Ag2InGaSeTe3 [P1, triclinic], at 6 GPa
functional: HSE06
remark: doubtful: this method may have relaxed the cell to another structure than the given one
calculated band gap: 1.41 eV

Hf3ZrN3 [R3m, rhombohedral]
functional: HSE06
calculated band gap: 0.00 eV